Calculated properties

* lanthanum palladium platinum phosphide (LaPd₂PtP) in P4/nmm, no. 129: r²SCAN abs. cross section per particle volume (small sphere in water, 400–700 nm) 17 μm²/μm³, abs. cross section per particle volume (small sphere in water, 700–1350 nm) 6.4 μm²/μm³